DFT results

At the r²SCAN level, Ti3MgLa2Sr2O12 (P1) shows a V_zz at the Mg nucleus of 0.40 ×10²¹ V/m², a Mg quadrupolar asymmetry parameter η_Q of 0.60, a Mg quadrupolar coupling constant C_Q (absolute value) of 1.90 MHz and a highest ν_NQR(Mg) of 0.538 MHz.